Simulation summary

Formula	System	Theory	Remark	Binding energy to a neighbouring Ru vacancy (positive if they attract) [eV]	Activation energy of the vacancy hop relative to Ru's own (barrier difference less binding) [eV]
platinum in place of an ruthenium atom in amorphous Ru37Ta37N26	mean value over the sites sampled	r2SCAN	not checked against measurements; a learned potential made the glass; only 1 site gave a value; sites were chosen for an easy hop of the host's atom	0.10	-0.49